Mo2CoIr in Pmm2, No. 25 by DFT-r2SCAN => magnetic moment 0.00 μ_B/atom
BaPd5Sn3 in Cmcm, No. 63 by DFT-r2SCAN => density of states at the Fermi level with spin-orbit coupling 0.41 per eV per atom
CaIr2ZnSi in P4/nmm, No. 129 by DFT-r2SCAN => Ca-3d N(EF) per eV per Ca atom 0.13, Ir-5d N(EF) per eV per Ir atom 0.23, Zn-3d N(EF) per eV per Zn atom 0.010, Si-3p N(EF) per eV per Si atom 0.17
NiRu2Pt2 in I4/mmm, No. 139 by DFT-r2SCAN => average interband dielectric loss factor ε″ over the 800–2500 nm band 84
Mo4FeB3 in I4/mcm by DFT-r2SCAN => molybdenum 4d occupation number per atom 5.1, molybdenum 4d band centre (filled states only, Fermi level at zero) -3.42 eV, iron 3d occupation number per atom 6.6, iron 3d band centre (filled states only, Fermi level at zero) -3.20 eV, boron 2p occupation number per atom 2.5, boron 2p band centre (filled states only, Fermi level at zero) -4.45 eV
Ag2CdGaF8 in P2/m, No. 10 by DFT-r2SCAN => [101] hole mass 4.2 m_0, b-axis hole effective mass 6.8 m_0
SnV2O6 in P-31m by DFT-r2SCAN (remark: metallic, and in good metals electrons carry most of the heat) => ratio of bulk to shear moduli (K/G) 1.98, longitudinal wave speed cL 8.18 km s⁻¹, transverse acoustic velocity 4.49 km s⁻¹, Debye velocity 5.01 km s⁻¹, ΘD 683 K, κL,min 2.0 W m-1 K-1
BaBiPuO6 in P-31c, No. 163 by r2SCAN+U => magnetic moment 0.00 μ_B/atom
K5Hg3F12 in P-62m, No. 189 by DFT-r2SCAN => V/N 17.6 A^3/atom
Ba2ScPt4Sn3 in P-4m2, No. 115 by DFT-r2SCAN => Ba-5d N(EF) per eV per Ba atom 0.49, Sc-3d N(EF) per eV per Sc atom 0.64, Pt-5d N(EF) per eV per Pt atom 0.23, Sn-5s N(EF) per eV per Sn atom 0.038, Sn-5p N(EF) per eV per Sn atom 0.53
Ba4TeI4 in C2/m, No. 12 by r2SCAN+rVV10 => iodine 5p occupation number per atom 5.7, iodine 5p band centre (filled states only, Fermi level at zero) -5.09 eV
Sr3CaPa2N6 in C2/m, No. 12 by r2SCAN shifted to the HSE06 gap => calculated energy difference ΔE (absorption onset minus band gap) 0.28 eV, photon energy hν at the 10 per micron onset of direct absorption 3.12 eV, direct absorption coefficient at 589 nm 0.057 per μm, ideal solar conversion efficiency of a 0.5 micron thick PV cell without phonon-assisted absorption 13.7 %
La7Ag2Te2 in Imm2, No. 44 by DFT-r2SCAN => V/N 33.8 A^3/atom
Ti2PtIn in P4/mmm, No. 123 by DFT-r2SCAN => average Bader volume per Ti atom 11.6 Å3, average Bader volume per Pt atom 25.5 Å3, average Bader volume per In atom 19.8 Å3
Rb2NpO2F4 in C2/m, No. 12 by DFT-r2SCAN => NN Np–O separation 1.79 Å, NN Np–F separation 2.18 Å, NN Rb–F separation 2.88 Å
Ni4PtCu in Cmmm, No. 65 by DFT-r2SCAN => average Bader volume per Ni atom 10.6 Å3, average Bader volume per Pt atom 16.9 Å3, average Bader volume per Cu atom 10.1 Å3
Y2MnNi2 in Immm, No. 71 by DFT-r2SCAN => NN Mn–Ni separation 2.53 Å, NN Y–Ni separation 2.88 Å
Nb5Ga4 in P6_3/mcm, No. 193 by DFT-r2SCAN => K0 171 GPa
Cs2TlBi2 in C2/c, No. 15 by r2SCAN+rVV10 => average Bader charge of Cs 0.68 e, average Bader charge of Tl -0.03 e, average Bader charge of Bi -0.67 e
YPd6Ga in P4/mmm, No. 123 by DFT-r2SCAN => shear modulus G 46.5 GPa, elastic modulus (E) 127 GPa, ν 0.36, density ρ 10.4 g/cc, bulk modulus 153 GPa, universal anisotropy index A^U 1.4
B2 TiRh in Pm-3m, No. 221 by DFT-r2SCAN => average Bader volume per Ti atom 9.6 Å3, average Bader volume per Rh atom 20.0 Å3
WFePt4 in P4/mmm by DFT-r2SCAN => N(EF) 0.58 per eV per atom
Li3Dy2ErSe6 in C2/m by DFT-r2SCAN => splitting of the top two valence bands 0.00 eV
Ba6OSe3S2 in C2/m, No. 12 by r2SCAN+rVV10 => K0 45 GPa
K3Sc2PuS6 in C2/m, No. 12 by DFT-r2SCAN => NN Sc–S separation 2.63 Å, NN Pu–S separation 2.78 Å, NN K–S separation 3.09 Å
Sr2MgAl3Ge4 in P-4m2 by DFT-r2SCAN => electric field gradient Vzz at Sr -0.23 ×10²¹ V/m², strontium electric field gradient (EFG) asymmetry parameter 0.69, absolute value of the nuclear quadrupole coupling constant of strontium 1.71 MHz, highest zero-field quadrupole resonance frequency of the Sr nuclei 0.273 MHz, electric field gradient Vzz at Mg -0.17 ×10²¹ V/m², magnesium electric field gradient (EFG) asymmetry parameter 0.00
HfCuSn in P6_3mc, No. 186 by DFT-r2SCAN => ρλ figure of merit along the worst transport axis 42.6 ×10⁻¹⁶ Ω m²
PtAuZn2 in P4/mmm, No. 123 by DFT-r2SCAN => N(EF) 0.30 per eV per atom
Sc6BiSb3As2 in C2/m, No. 12 by DFT-r2SCAN => arsenic 4p occupation number per atom 4.1, arsenic 4p band centre (filled states only, Fermi level at zero) -2.85 eV
Pd4SnSb in Pnma by DFT-r2SCAN => formation energy per atom -0.47 eV atom⁻¹
Sr(OH)I·4H2O in P-1, No. 2 by r2SCAN+rVV10 => V/N 10.9 A^3/atom
CuAu5 in P4/mmm by DFT-r2SCAN => average Bader charge of Cu 0.39 e, average Bader charge of Au -0.08 e